Task: estimate the DFT (PBEsol) result for HgZn6S7 (space group R3m).
Answer: calculated minimum direct band gap 0.930 eV

Task: estimate the DFT (r2SCAN) result for Mg2TiS4 (space group P-3m1).
Answer: calculated minimum direct band gap 1.937 eV

Q: What does HSE06+D3 give for carbon diselenide (space group P42/mnm)?
A: The calculated minimum direct band gap is 3.281 eV.

Q: What does HSE03 give for ferric antimonate (space group I41md)?
A: The calculated minimum direct band gap is 2.875 eV and the maximum site-projected spin moment is 4.165 Bohr magnetons.

Task: estimate the RS-DDH result for Mg3TeSe2 (space group Immm).
Answer: calculated minimum direct band gap 1.623 eV

Q: What does hybrid DFT (HSE06) give for Ga5Al3Sb5As3 (space group Pm)?
A: The calculated minimum direct band gap is 0.593 eV.

Task: estimate the hybrid DFT (HSE06) result for Pb4Sn3S6Se (space group Cm) (+2% strain along [010], no Poisson relaxation) (remark: doubtful: a control may not isolate what it is meant to, or may not be quite as described).
Answer: calculated minimum direct band gap 0.495 eV

Q: What does hybrid DFT (HSE06) give for K3BiAs6Se12 (space group P-3)?
A: The calculated minimum direct band gap is 2.276 eV and the hole effective mass (harmonic mean over directions) is 1.262 m_0.

Task: estimate the DFT (r2SCAN) result for Li2TiF6 (space group P42/mnm) (+2.4% biaxial strain in the (100) plane) (remark: doubtful: the cell may not be fully relaxed).
Answer: calculated minimum direct band gap 5.060 eV

Task: estimate the GW (G₀W₀@r2SCAN) result for Sn3Br2I4 (space group P-3m1) (P = 4 GPa).
Answer: calculated minimum direct band gap 2.149 eV

Task: estimate the SCAN+rVV10 result for GeSn2Zn3O6 (space group P4mm) (at 3 GPa).
Answer: calculated minimum direct band gap 2.030 eV

Q: What does hybrid DFT (HSE06) give for Hg2Zn5S5Se2 (space group R3m) (-0.8% (0001) biaxial strain)?
A: The calculated minimum direct band gap is 1.709 eV, the strain energy per atom is 1.239 meV per atom and the average in-plane stress (tensile positive) is -0.989 GPa.